Calculated properties

GGA-PBE gives carbon-site phosphorus (PC) in CSi3 (space group P3m1) (x_P = 11.1%) a lattice constant a of 3.477 Å, a lattice constant c of 5.897 Å, a mean distance from the doped site to its 4 nearest neighbours of 2.359 Å and a change in volume per atom of 3.813 %.
DFT-LDA gives nitrogen-site silicon (SiN) in CuAu-ordered AlGaN2 (1-in-16 replacement) a lattice constant a of 3.168 Å, a lattice constant c of 4.480 Å, a mean distance from the doped site to its 4 nearest neighbours of 2.246 Å and a change in volume per atom of 5.161 %.
r²SCAN+D3(BJ) gives Hf2Se3Te3Zr (space group P3m1) a lattice constant a of 3.848 Å and a lattice constant c of 19.53 Å.
GGA-PBEsol predicts that germanium-site sulfur (SGe) in GeSi2Sn (space group P3m1) (1-in-9 replacement) has a lattice constant a of 3.968 Å, a lattice constant c of 6.896 Å, a mean distance from the doped site to its 4 nearest neighbours of 2.619 Å and a change in volume per atom of -1.583 %.